We ran r²SCAN+rVV10 on initially bare RuAl(110), after adsorbing 12.0 Cl per nm² (1.00 nm² cell) (remark: a rebuilt layer, which a real surface needn't reach; from a provisional projection; r2SCAN+rVV10's magnetism here may be an artefact) and found that its mean Cl-Ru ICOHP (added Cl bonded to 1 Al and 1 Ru) is -1.68 eV, its mean Cl-Ru bond order ICOBI (added Cl bonded to 1 Al and 1 Ru) is 0.26, its mean Cl-Al ICOHP (added Cl bonded to 1 Al and 1 Ru) is -5.60 eV and its mean Cl-Al bond order ICOBI (added Cl bonded to 1 Al and 1 Ru) is 0.64.